formula & space group & method & calculated bandgap energy [eV] \\
\hline
CaHfO3 & R3c & HSE & 6.41 \\